Calculated properties

crystal; case; method; remark; quadrupole coupling C_Q of ¹⁷O [MHz]; field-gradient asymmetry η
amorphous indium zinc oxide with an atomic In:Zn ratio of 1:1; "O atom (bonded to 2 In and 2 Zn; 3.34 Å from the defect) at interstitial H (charge -1; as H on metal; nearest metals In at 1.8 Å, In at 1.9 Å, Zn at 2.9 Å, Zn at 3.0 Å and Zn at 3.2 Å)"; r2SCAN; "such values missed their lab check; a learned potential made the glass; usually not the lowest form at this charge"; 3.48; 0.74
amorphous 1:3:6 indium-gallium-zinc oxide; "O atom (bonded to 1 Ga and 3 Zn; 3.33 Å from the defect) at interstitial H (charge -1; as a hydroxyl; nearest metals Ga at 2.5 Å, Zn at 2.7 Å, Ga at 2.8 Å, Zn at 2.9 Å and In at 2.9 Å)"; r2SCAN; "such values missed their lab check; a learned potential made the glass; metals trap two of the electrons, and in HSE06 such forms are almost never as stable as charge +1; includes a lasting rearrangement of the glass"; 2.26; 0.58
amorphous 1:4:1 indium-gallium-zinc oxide; "O atom (bonded to 2 Ga and 1 Zn; 2.94 Å from the defect) at interstitial H (charge +1; as a hydroxyl; nearest metals Ga at 2.3 Å, Ga at 2.6 Å, In at 2.7 Å, Zn at 3.0 Å and Ga at 3.2 Å)"; r2SCAN; "such values missed their lab check; a learned potential made the glass"; 6.25; 0.16
amorphous 3:1:1 indium-gallium-zinc oxide; "O atom (bonded to 4 In; to 3 In without the defect; 2.93 Å from the defect) at an O vacancy (charge +2; the missing O was bonded to 2 In and 2 Zn; nearest metals In at 2.0 Å, In at 2.2 Å, Zn at 2.6 Å, Zn at 2.9 Å and Zn at 3.1 Å)"; r2SCAN; "such values missed their lab check; a learned potential made the glass; includes a lasting rearrangement of the glass"; 3.75; 0.58